Computed values

TeSe3O12 (space group P2, monoclinic), +4.5% shear, axes [001] and [010] / CHGNet 0.3.0 (machine-learned potential) / energy relative to the unstrained cell 2.882 meV/atom / shear stress 1.745 GPa
Ni3S (nickel sulfide) (space group Cmcm, orthorhombic), +4.5% biaxial strain parallel to (001) / PET-OMat-S (machine-learned potential) / energy relative to the unstrained cell 25.26 meV/atom / mean in-plane stress, positive in tension 7.146 GPa
2H-MoTe2 (space group P63/mmc), +0.75% uniaxial strain along [1-100] / r2SCAN+rVV10 / energy relative to the unstrained cell 0.484 meV/atom / uniaxial stress, positive in tension 0.872 GPa
half-Heusler TiIrSb, +2.4% strain along the [110] axis, no transverse cell relaxation / GGA-PBEsol / energy relative to the unstrained cell 8.232 meV/atom / uniaxial stress, positive in tension 6.013 GPa
K2TeBr4I2 (space group I4/m), +3% biaxial strain in the (001) plane, other dimensions held / GGA-PBEsol / energy relative to the unstrained cell 3.660 meV/atom / mean in-plane stress, positive in tension 0.488 GPa
ZnTeO4 (space group P2/c, monoclinic), +2.4% biaxial strain parallel to (010) / GGA-PBEsol / energy relative to the unstrained cell 9.979 meV/atom / mean in-plane stress, positive in tension 5.834 GPa
Cs2CaCl2I2 (space group I4/mmm, tetragonal), +1.5% uniaxial deformation along [100] / MACE-MPA-0 (machine-learned potential) / energy relative to the unstrained cell 0.831 meV/atom / uniaxial stress, positive in tension 0.412 GPa
MgZn3O4 (magnesium zinc oxide) (space group P-43m, cubic), -4.5% uniaxial deformation along [001] / r²SCAN / energy relative to the unstrained cell 3.963 meV/atom / uniaxial stress, positive in tension -2.070 GPa